{"formula": "columbite-type NiO6V2", "sg": "#60", "xc": "r2SCAN+U", "heat of formation [eV per atom]": -2.10}
{"formula": "Ba2NbO4", "sg": "I4/mmm", "xc": "r2SCAN", "heat of formation [eV per atom]": -3.02}
{"formula": "AgNb2PS10", "sg": "#15", "xc": "r2SCAN+rVV10", "heat of formation [eV per atom]": -0.66}
{"formula": "AlBrS4Sb2", "sg": "#12", "xc": "r2SCAN+rVV10", "heat of formation [eV per atom]": -0.67}